According to r2SCAN meta-GGA, the Ca-Pa-Rh compound Ca2PaRh2 in C2/c, monoclinic has a mean interband ε2 from 800 to 2500 nm of 26.

According to r2SCAN meta-GGA, CaCu6Sb4 (calcium copper antimonide) in P-6, hexagonal has a mean interband ε2 from 800 to 2500 nm of 54.